Computed values

We ran DFT-r2SCAN on CsAu(N3)4 (C2/c, monoclinic) and found that its gold electric field gradient (Vzz) is 16.6 ×10²¹ V/m² and its asymmetry parameter of the electric field gradient at Au is 0.12. We ran r2SCAN+rVV10 on CsKAu2Te2 (P-3m1, trigonal) and found that its gold electric field gradient (Vzz) is 40.0 ×10²¹ V/m², its asymmetry parameter of the electric field gradient at Au is 0.00, its unsigned quadrupole coupling constant (QCC) of Au is 529 MHz and its highest pure quadrupole resonance frequency of gold is 264 MHz. We ran DFT-r2SCAN on Hf2IrGa2 (P4/mnc, tetragonal) and found that its iridium electric field gradient (Vzz) is 5.31 ×10²¹ V/m² and its asymmetry parameter of the electric field gradient at Ir is 0.00. We ran DFT-r2SCAN on NiIrGe2 (Pmn21) and found that its iridium electric field gradient (Vzz) is 14.4 ×10²¹ V/m² and its asymmetry parameter of the electric field gradient at Ir is 0.08. When Zr4Ir2In5 (P2/m, monoclinic) is calculated with DFT-r2SCAN, the iridium electric field gradient (Vzz) is 32.5 ×10²¹ V/m², the asymmetry parameter of the electric field gradient at Ir is 0.43, the unsigned quadrupole coupling constant (QCC) of Ir is 641 MHz and the highest pure quadrupole resonance frequency of iridium is 330 MHz. We ran r2SCAN+rVV10 on Rb2AgHgCl6 (P2_1/c, monoclinic) and found that its mercury electric field gradient (Vzz) is -34.6 ×10²¹ V/m², its asymmetry parameter of the electric field gradient at Hg is 0.07, its unsigned quadrupole coupling constant (QCC) of Hg is 323 MHz and its highest pure quadrupole resonance frequency of mercury is 162 MHz. We ran DFT-r2SCAN on TmOs2Si2 (I4/mmm, tetragonal) and found that its osmium electric field gradient (Vzz) is 18.1 ×10²¹ V/m², its asymmetry parameter of the electric field gradient at Os is 0.00, its unsigned quadrupole coupling constant (QCC) of Os is 376 MHz and its highest pure quadrupole resonance frequency of osmium is 188 MHz. When Mg4HfPt5 (P4/mmm, tetragonal) is calculated with DFT-r2SCAN, the hafnium electric field gradient (Vzz) is -3.59 ×10²¹ V/m², the unsigned quadrupole coupling constant (QCC) of Hf is 293 MHz and the highest pure quadrupole resonance frequency of hafnium is 62.7 MHz. We ran DFT-r2SCAN on Ac5Os2O12 (C2/m) and found that its osmium electric field gradient (Vzz) is -42.7 ×10²¹ V/m², its asymmetry parameter of the electric field gradient at Os is 0.81, its unsigned quadrupole coupling constant (QCC) of Os is 887 MHz and its highest pure quadrupole resonance frequency of osmium is 490 MHz. We ran DFT-r2SCAN on Ba5AuZn4 (P4/mmm) and found that its gold electric field gradient (Vzz) is -6.85 ×10²¹ V/m², its asymmetry parameter of the electric field gradient at Au is 0.00, its unsigned quadrupole coupling constant (QCC) of Au is 90.6 MHz and its highest pure quadrupole resonance frequency of gold is 45.3 MHz. We ran r2SCAN+rVV10 on Ca6PtTe2 (P-62m, hexagonal) and found that its platinum electric field gradient (Vzz) is 19.2 ×10²¹ V/m² and its asymmetry parameter of the electric field gradient at Pt is 0.10. When Cu3Au2 (Immm, orthorhombic) is calculated with DFT-r2SCAN, the gold electric field gradient (Vzz) is -9.38 ×10²¹ V/m², the asymmetry parameter of the electric field gradient at Au is 0.90, the unsigned quadrupole coupling constant (QCC) of Au is 124 MHz and the highest pure quadrupole resonance frequency of gold is 69.9 MHz. We ran DFT-r2SCAN on Ti3Rh2Au3 (P-62m, hexagonal) and found that its gold electric field gradient (Vzz) is 19.6 ×10²¹ V/m², its asymmetry parameter of the electric field gradient at Au is 0.41, its unsigned quadrupole coupling constant (QCC) of Au is 259 MHz and its highest pure quadrupole resonance frequency of gold is 133 MHz. We ran DFT-r2SCAN on HgCd(CO3)2 (C2/c, monoclinic) and found that its mercury electric field gradient (Vzz) is 11.8 ×10²¹ V/m², its asymmetry parameter of the electric field gradient at Hg is 0.66, its unsigned quadrupole coupling constant (QCC) of Hg is 110 MHz and its highest pure quadrupole resonance frequency of mercury is 59.1 MHz. When Co3Pt (C2/m, monoclinic) is calculated with DFT-r2SCAN, the platinum electric field gradient (Vzz) is -8.18 ×10²¹ V/m² and the asymmetry parameter of the electric field gradient at Pt is 0.93. When PtAu4 (I4/m, tetragonal) is calculated with DFT-r2SCAN, the platinum electric field gradient (Vzz) is 0.26 ×10²¹ V/m², the asymmetry parameter of the electric field gradient at Pt is 0.00, the gold electric field gradient (Vzz) is 3.02 ×10²¹ V/m², the asymmetry parameter of the electric field gradient at Au is 0.92, the unsigned quadrupole coupling constant (QCC) of Au is 40.0 MHz and the highest pure quadrupole resonance frequency of gold is 22.6 MHz. When TiPdPt (Pnma, orthorhombic) is calculated with DFT-r2SCAN, the platinum electric field gradient (Vzz) is -10.2 ×10²¹ V/m² and the asymmetry parameter of the electric field gradient at Pt is 0.89. We ran DFT-r2SCAN on La2RhIrB2N2 (P-4m2, tetragonal) and found that its iridium electric field gradient (Vzz) is 55.5 ×10²¹ V/m², its asymmetry parameter of the electric field gradient at Ir is 0.00, its unsigned quadrupole coupling constant (QCC) of Ir is 1096 MHz, its highest pure quadrupole resonance frequency of iridium is 548 MHz and its boron electric field gradient (Vzz) is -1.37 ×10²¹ V/m². We ran DFT-r2SCAN on V12IrGe3 (Pmmm, orthorhombic) and found that its iridium electric field gradient (Vzz) is 3.27 ×10²¹ V/m², its asymmetry parameter of the electric field gradient at Ir is 1, its unsigned quadrupole coupling constant (QCC) of Ir is 64.6 MHz and its highest pure quadrupole resonance frequency of iridium is 37.2 MHz. We ran DFT-r2SCAN on SrScPt2In (I-4m2) and found that its platinum electric field gradient (Vzz) is 27.4 ×10²¹ V/m² and its asymmetry parameter of the electric field gradient at Pt is 1. When BaMgPt2Zn (I-4m2, tetragonal) is calculated with DFT-r2SCAN, the platinum electric field gradient (Vzz) is -21.8 ×10²¹ V/m² and the asymmetry parameter of the electric field gradient at Pt is 0.60. When AgHgF3 (R3c, rhombohedral) is calculated with DFT-r2SCAN, the mercury electric field gradient (Vzz) is 15.1 ×10²¹ V/m², the asymmetry parameter of the electric field gradient at Hg is 0.00, the unsigned quadrupole coupling constant (QCC) of Hg is 142 MHz and the highest pure quadrupole resonance frequency of mercury is 70.8 MHz. We ran DFT-r2SCAN on Mn2AuC (R-3m) and found that its gold electric field gradient (Vzz) is -14.1 ×10²¹ V/m² and its asymmetry parameter of the electric field gradient at Au is 0.00. We ran r2SCAN+rVV10 on Fr5AuPoO2 (P4/mmm, tetragonal) and found that its gold electric field gradient (Vzz) is -61.3 ×10²¹ V/m², its asymmetry parameter of the electric field gradient at Au is 0.00, its unsigned quadrupole coupling constant (QCC) of Au is 810 MHz and its highest pure quadrupole resonance frequency of gold is 405 MHz. We ran DFT-r2SCAN on ScZrIr (Pnma, orthorhombic) and found that its iridium electric field gradient (Vzz) is 20.4 ×10²¹ V/m², its asymmetry parameter of the electric field gradient at Ir is 0.21, its unsigned quadrupole coupling constant (QCC) of Ir is 403 MHz and its highest pure quadrupole resonance frequency of iridium is 203 MHz. When Na3AuO3 (P42/mnm) is calculated with DFT-r2SCAN, the gold electric field gradient (Vzz) is 21.7 ×10²¹ V/m², the asymmetry parameter of the electric field gradient at Au is 0.29, the unsigned quadrupole coupling constant (QCC) of Au is 287 MHz and the highest pure quadrupole resonance frequency of gold is 146 MHz. We ran DFT-r2SCAN on NiPd9Pt2 (P4/mmm, tetragonal) and found that its nickel electric field gradient (Vzz) is 3.13 ×10²¹ V/m², its unsigned quadrupole coupling constant (QCC) of Ni is 12.3 MHz, its highest pure quadrupole resonance frequency of nickel is 6.14 MHz, its platinum electric field gradient (Vzz) is -1.71 ×10²¹ V/m² and its asymmetry parameter of the electric field gradient at Pt is 0.00. We ran r2SCAN+rVV10 on Ag2HgGeSe4 (I-42m, tetragonal) and found that its mercury electric field gradient (Vzz) is 13.4 ×10²¹ V/m², its asymmetry parameter of the electric field gradient at Hg is 0.00, its unsigned quadrupole coupling constant (QCC) of Hg is 125 MHz and its highest pure quadrupole resonance frequency of mercury is 62.6 MHz. We ran DFT-r2SCAN on Fe4Ir2AlSi (P-4m2) and found that its iridium electric field gradient (Vzz) is -2.30 ×10²¹ V/m², its asymmetry parameter of the electric field gradient at Ir is 0.70, its unsigned quadrupole coupling constant (QCC) of Ir is 45.4 MHz and its highest pure quadrupole resonance frequency of iridium is 24.5 MHz. When Rb4CuAuP2 (C2/m, monoclinic) is calculated with r2SCAN+rVV10, the gold electric field gradient (Vzz) is -59.7 ×10²¹ V/m², the asymmetry parameter of the electric field gradient at Au is 0.04, the unsigned quadrupole coupling constant (QCC) of Au is 790 MHz and the highest pure quadrupole resonance frequency of gold is 395 MHz. When NbIrGa (P-6m2, hexagonal) is calculated with DFT-r2SCAN, the iridium electric field gradient (Vzz) is 11.8 ×10²¹ V/m² and the asymmetry parameter of the electric field gradient at Ir is 0.00. When K5PdAuO2 (P4/mmm, tetragonal) is calculated with r2SCAN+rVV10, the gold electric field gradient (Vzz) is -0.40 ×10²¹ V/m², the asymmetry parameter of the electric field gradient at Au is 0.00, the unsigned quadrupole coupling constant (QCC) of Au is 5.30 MHz and the highest pure quadrupole resonance frequency of gold is 2.65 MHz.